When BaGeN₂ in Cmce is calculated with r2SCAN shifted to the HSE06 gap, the refractive index at 589 nm (along a) is 2.34, the refractive index at 589 nm (along b) is 2.32 and the refractive index at 589 nm (along c) is 2.34.
We ran r2SCAN+rVV10 shifted to the HSE06 gap on Fr₄ZnAs₂ in R3̄m and found that its refractive index at 589 nm (across c) is 3.01 and its refractive index at 589 nm (along c) is 3.25.
We ran r2SCAN+rVV10 shifted to the HSE06 gap on C₂₆H₂₈N₄O₁₀ in P1̄ and found that its refractive index at 589 nm (at 53° from a) is 1.60, its refractive index at 589 nm (at 42° from a) is 1.94 and its refractive index at 589 nm (at 36° from b) is 2.16.
We ran r2SCAN shifted to the HSE06 gap on Fe2GeS4 in Pnma and found that its refractive index at 589 nm (along a) is 2.98, its refractive index at 589 nm (along b) is 3.03 and its refractive index at 589 nm (along c) is 3.19.
When CsInCl₂F₂ in P4/mmm is calculated with r2SCAN+rVV10 shifted to the HSE06 gap, the refractive index at 589 nm (across c) is 1.61 and the refractive index at 589 nm (along c) is 1.70.
We ran r2SCAN shifted to the HSE06 gap on Ca₄Hf₄O₁₁ in Pm and found that its refractive index at 589 nm (at 43° from a) is 2.31, its refractive index at 589 nm (along b) is 2.45 and its refractive index at 589 nm (at 43° from c) is 2.49.
When K2NaBO3 in C2 is calculated with r2SCAN shifted to the HSE06 gap, the refractive index at 589 nm (at 35° from c) is 1.54, the refractive index at 589 nm (along b) is 1.58 and the refractive index at 589 nm (at 24° from a) is 1.58.
When Y₂In₃PuTe₆ in C2/m is calculated with r2SCAN+rVV10 shifted to the HSE06 gap, the refractive index at 589 nm (along b) is 3.69, the refractive index at 589 nm (at 7° from a) is 3.66 and the refractive index at 589 nm (nearly perpendicular to the ab plane) is 3.94.
When K₃Sr₂RuO₆ in C2/m is calculated with r2SCAN shifted to the HSE06 gap, the refractive index at 589 nm (nearly perpendicular to the ab plane) is 2.01, the refractive index at 589 nm (at 6° from a) is 2.07 and the refractive index at 589 nm (along b) is 2.08.
We ran r2SCAN+rVV10 shifted to the HSE06 gap on CsRbTe₅ in Cm and found that its refractive index at 589 nm (nearly perpendicular to the bc plane) is 2.09, its refractive index at 589 nm (along b) is 4.50 and its refractive index at 589 nm (at 8° from c) is 4.83.
When C₂₀H₂₂AuF₆N₂O₆Sb in P1̄ is calculated with r2SCAN+rVV10 shifted to the HSE06 gap, the refractive index at 589 nm (at 48° from c) is 1.51, the refractive index at 589 nm (at 35° from b) is 1.74 and the refractive index at 589 nm (at 34° from a) is 2.07.
When Tl₃TaSeS₃ in R3m is calculated with r2SCAN shifted to the HSE06 gap + spin-orbit coupling, the refractive index at 589 nm (across c) is 2.98 and the refractive index at 589 nm (along c) is 3.03.
When C₂₀H₁₀Br₂N₂ in C2/c is calculated with r2SCAN+rVV10 shifted to the HSE06 gap, the refractive index at 589 nm (at 27° from a) is 1.60, the refractive index at 589 nm (at 21° from c) is 2.31 and the refractive index at 589 nm (along b) is 2.77.
We ran r2SCAN+rVV10 shifted to the HSE06 gap on C₁₂H₈Ag₂N₄ in C2/c and found that its refractive index at 589 nm (at 42° from a) is 1.91, its refractive index at 589 nm (at 11° from c) is 2.12 and its refractive index at 589 nm (along b) is 2.42.
We ran r2SCAN shifted to the HSE06 gap on La₂SiO₄Se in Pbcm and found that its refractive index at 589 nm (along a) is 2.24, its refractive index at 589 nm (along b) is 2.19 and its refractive index at 589 nm (along c) is 2.21.
We ran r2SCAN+rVV10 shifted to the HSE06 gap on Cs₂MgBr₃Cl in Immm and found that its refractive index at 589 nm (along a) is 1.74, its refractive index at 589 nm (along b) is 1.76 and its refractive index at 589 nm (along c) is 1.76.